Task: estimate the r2SCAN+SOC result for electrons in Na2MgPb [P63/mmc] (remark: The undoped crystal's own electrons and holes change the coefficient by 10 μV/K or more up to 10²⁰ per cm³ at 300 K, up to 10²⁰ at 600 K and up to 10²⁰ at 900 K, and the second set's often at heavier doping and lower temperature too. Those values, of which some even have their sign reversed, hang on the overlap, and on giving electrons and holes the same relaxation time. r2SCAN can close a real gap. HSE06 gives these bands no gap).
Answer: Seebeck coefficient S at room temperature and doping concentration 1e+20 cm⁻³ -3 μV K⁻¹

Task: estimate the HSE06+SOC result for rhombohedral Bi2Ge2Te5 [R3m, no. 160].
Answer: intrinsic S_cc(300 K) 6 μV K⁻¹, intrinsic S_cc(600 K) -39 μV K⁻¹ and intrinsic S_cc(900 K) -24 μV K⁻¹

Task: estimate the r²SCAN result for trigonal Sr3CrTa2O9 [P-3m1, no. 164].
Answer: spin-wave stiffness 1190 meV Å² and exchange stiffness constant 5.0 pJ/m

Q: What does r2SCAN+rVV10 shifted to the HSE06 gap give for triclinic C18H16N2O4 [P-1, no. 2]?
A: The Abbe's number is 9.6.

Q: What does r²SCAN give for Ba3YbRuIrO9 [P63mc]?
A: The abs(C_Q) for Ir is 707 MHz and the highest-frequency Ir NQR line is 355 MHz.

Q: What does r²SCAN give for Zr3C [R-3m]?
A: The total density of states (TDOS) at E_F is 0.62 per eV per atom and the γ_band is 5.80 mJ/(mol K²).

Task: estimate the r2SCAN+SOC result for orthorhombic LaFe10Si2 [Immm, no. 71].
Answer: magnetocrystalline anisotropy constant 0.32 MJ/m³, magneto-crystalline anisotropy energy E_MCA 0.035 meV per magnetic atom, magnetic anisotropy field H_K 0.50 T, dimensionless magnetic hardness (κ) 0.39 and theoretical (BH)_max 451 kJ/m³

Q: What does r²SCAN give for the 193Ir Mössbauer effect in orthorhombic La3IrSn2 [Pnma, no. 62]?
A: The electric quadrupole splitting at the iridium nucleus is 8.08 mm/s, the electric field gradient V_zz at Ir is 52.0 ×10²¹ V/m² and the asymmetry parameter of the electric field gradient at Ir is 0.23.

Q: What does r²SCAN give for hexagonal BiTa7O19 [P-6c2, no. 188] (300 K)?
A: The median heat-carrier speed is 2.7 km s⁻¹.

Q: What does r²SCAN give for CaFePdGe2 [I-4m2]?
A: The Weiss temperature θ_W is -216 K.

Task: estimate the r²SCAN result for rhombohedral Sc2Mg2C [R-3m, no. 166].
Answer: cell volume per atom 20 Å³/atom

Q: What does r2SCAN with HSE06 band edges give for interstitial Al in ZnAl2Se4 [I-4] (in the growth that favours it most)?
A: The formation energy at the VBM for charge state +3 is -4.07 eV, the formation energy at the VBM for charge state +2 is -1.61 eV, the formation energy at the VBM for charge state +1 is -0.02 eV and the formation energy at the VBM for charge state -1 is 6.20 eV.

Q: What does r²SCAN give for a neutral missing Cr atom in joegoldsteinite (MnCr2S4) (Cr-rich growth conditions)?
A: The defect formation energy (no ionic relaxation) is 5.58 eV.

Task: estimate the r2SCAN+SOC result for orthorhombic Ni3Cu [Pmm2, no. 25].
Answer: magnetocrystalline anisotropy constant 0.19 MJ/m³ and magneto-crystalline anisotropy energy E_MCA 0.017 meV per magnetic atom

Q: What does r2SCAN with HSE06 band edges give for Si-site Al in tetragonal NaLi3SiO4 [I41/a, no. 88] (at the defect's most favorable μ limit) (remark: further charges may be stable)?
A: The defect formation energy with E_F halfway between the VBM and CBM is -0.09 eV.

Q: What does r²SCAN give for the 193Ir Mössbauer effect in orthorhombic Fe14IrGe [Cmmm, no. 65]?
A: The electric quadrupole splitting at the iridium nucleus is 3.44 mm/s, the electric field gradient V_zz at Ir is 22.1 ×10²¹ V/m² and the asymmetry parameter of the electric field gradient at Ir is 0.21.